Task: estimate the PW91 result for tetragonal tantalum vanadium selenide TaVSe$_{5}$ (space group I4mm) (at 3 GPa).
Answer: density of states within about 0.2 eV of the Fermi level 0.601 states/eV per atom, spin polarisation near the Fermi level 17.39 % and largest spin moment on one atom 0.456 μB

Q: What does WC give for trigonal Cd$_{3}$SeTe$_{2}$ (space group P-3m1)?
A: The density of states within about 0.2 eV of the Fermi level is 0.417 states/eV per atom.

Q: What does GFN1-xTB (tight binding) give for Mo2CoS4 (space group C2/m) (+0.5% biaxial strain in the (001) plane)?
A: The density of states within about 0.2 eV of the Fermi level is 0.782 states/eV per atom, the energy relative to the unstrained cell is 0.626 meV/atom and the mean in-plane stress, positive in tension is 0.650 GPa.

Task: estimate the DFT-PBEsol result for orthorhombic intermetallic MoPtNi (space group Imm2) (uniaxial [001] strain of +2%, laterally clamped).
Answer: density of states within about 0.2 eV of the Fermi level 0.688 states/eV per atom, mean Fermi velocity 4.118 10⁵ m/s, energy relative to the unstrained cell 7.511 meV/atom and uniaxial stress, positive in tension 8.924 GPa

Task: estimate the DFT (LDA) result for cubic intermetallic Ag$_{3}$Sn (space group Pm-3m).
Answer: density of states within about 0.2 eV of the Fermi level 0.314 states/eV per atom and mean Fermi velocity 11.26 10⁵ m/s

Q: What does r2SCAN+D3(BJ) give for hexagonal intermetallic BeMg (space group P-6m2) (at 8 GPa)?
A: The density of states within about 0.2 eV of the Fermi level is 0.203 states/eV per atom.

Task: estimate the DFT-PBE result for monoclinic WGeSi (space group Cm).
Answer: density of states within about 0.2 eV of the Fermi level 0.150 states/eV per atom

Q: What does DFT (LDA) give for trigonal sodium lithium indium telluride NaLiIn$_{2}$Te$_{2}$ (space group P-3m1) (at the lattice parameters of NaLiAu$_{2}$Te$_{2}$)?
A: The density of states within about 0.2 eV of the Fermi level is 0.314 states/eV per atom.

Q: What does DFT-PBE give for orthorhombic intermetallic ZrVW (space group Imma) (under biaxial strain of -0.5% in the (001) plane)?
A: The density of states within about 0.2 eV of the Fermi level is 1.188 states/eV per atom, the energy relative to the unstrained cell is 0.583 meV/atom and the mean in-plane stress, positive in tension is -1.055 GPa.

Q: What does SCAN give for delta-tungsten carbide (+1.2% shear deformation between [1-100] and [11-20])?
A: The density of states within about 0.2 eV of the Fermi level is 0.136 states/eV per atom, the energy relative to the unstrained cell is 1.063 meV/atom and the shear stress is 2.786 GPa.

Q: What does GFN1-xTB (tight binding) give for NbMoS3Se (space group P3m1) (+3.6% biaxial strain in the (0001) plane, other dimensions held) (remark: doubtful: it relaxed to a cell whose proportions differ from the given one's by over 8%)?
A: The density of states within about 0.2 eV of the Fermi level is 0.797 states/eV per atom, the energy relative to the unstrained cell is 21.25 meV/atom and the mean in-plane stress, positive in tension is 5.002 GPa.

Q: What does DFT-PBE give for delafossite CoPdO$_{2}$ (space group R-3m) (remark: doubtful)?
A: The density of states within about 0.2 eV of the Fermi level is 0.143 states/eV per atom.

Task: estimate the DFT-PBE result for HfTiGe2Si2 (space group F222) (-3% uniaxial strain along [100]).
Answer: density of states within about 0.2 eV of the Fermi level 0.350 states/eV per atom

Task: estimate the LDA (VWN) result for Mn3Ni3Sn2 (space group P4mm).
Answer: density of states within about 0.2 eV of the Fermi level 0.775 states/eV per atom, spin polarisation near the Fermi level -2.46 % and largest spin moment on one atom 2.643 μB

Q: What does DFT (LDA) give for rhombohedral antimony (-2.25% [1-100] uniaxial strain) (remark: doubtful)?
A: The density of states within about 0.2 eV of the Fermi level is 0.113 states/eV per atom.

Task: estimate the DFT-PBE result for tetragonal strontium manganese cobalt oxide Sr$_{2}$MnCoO$_{6}$ (space group P4/mmm).
Answer: density of states within about 0.2 eV of the Fermi level 0.603 states/eV per atom, spin polarisation near the Fermi level 3.39 % and largest spin moment on one atom 2.543 μB